{"compound": "C12H12S4", "space_group": "P21/c", "system": "at 8 GPa", "method": "optB88-vdW", "reciprocal of the direction-averaged inverse hole effective mass [m₀]": 0.569}
{"compound": "AgSc5S8", "space_group": "F-43m, No. 216", "method": "PBEsol", "reciprocal of the direction-averaged inverse hole effective mass [m₀]": 0.807, "VRH shear modulus G [GPa]": 20.45, "E_VRH [GPa]": 56.45, "elastic stiffness c11 [GPa]": 96.59, "elastic stiffness c12 [GPa]": 69.34}
{"compound": "ordered In0.25Al0.75As0.875P0.125", "space_group": "P3m1, No. 156", "method": "rSCAN", "reciprocal of the direction-averaged inverse hole effective mass [m₀]": 0.286}
{"compound": "MnMg3O4", "space_group": "Cmmm, No. 65", "method": "HSE06", "remark": "not the ground state; doubtful", "reciprocal of the direction-averaged inverse hole effective mass [m₀]": 1.606}
{"compound": "C4H11NO2", "space_group": "P2_1/c, No. 14", "system": "pressurized to 1.5 GPa", "method": "LDA", "reciprocal of the direction-averaged inverse hole effective mass [m₀]": 1.401}
{"compound": "Pt2ZrS2Se4", "space_group": "Cm, No. 8", "method": "r2SCAN+rVV10", "remark": "doubtful", "reciprocal of the direction-averaged inverse hole effective mass [m₀]": 1.212}
{"compound": "B4NP2As", "space_group": "Pmm2", "method": "LDA", "reciprocal of the direction-averaged inverse hole effective mass [m₀]": 0.290}
{"compound": "HfLaNO2", "space_group": "Pmma, No. 51", "system": "pressurized to 7.5 GPa", "method": "r2SCAN+rVV10", "reciprocal of the direction-averaged inverse hole effective mass [m₀]": 0.618}